{"compound": "Au3AgIn3Bi2", "space_group": "#20", "method": "LDA", "calculated band gap E_g [eV]": 0.00}
{"compound": "YZr4O10", "space_group": "I4/m", "system": "+3% shear strain between [110] and [001]", "method": "PBEsol", "calculated band gap E_g [eV]": 0.00}
{"compound": "PbBiSbB2O7", "space_group": "#146", "system": "on the lattice of BaBiSbB2O7", "method": "HSE06", "calculated band gap E_g [eV]": 3.13}
{"compound": "Nb4Co3Ni3Cu2", "space_group": "Pm", "system": "on the lattice of Nb4Co3Ni3Al2", "method": "r2SCAN", "calculated band gap E_g [eV]": 0.00}
{"compound": "Sr2Cu3GaSn4", "space_group": "#115", "method": "PBEsol", "calculated band gap E_g [eV]": 0.00}
{"compound": "Sr2Ag2SeTeF2", "space_group": "#35", "method": "r2SCANh", "calculated band gap E_g [eV]": 2.15}
{"compound": "VPtGa", "space_group": "#63", "system": "-4.5% uniaxial strain along [010], other dimensions held", "method": "HSE12s", "calculated band gap E_g [eV]": 0.00}
{"compound": "Nb10W", "space_group": "#12", "method": "LDA", "calculated band gap E_g [eV]": 0.00}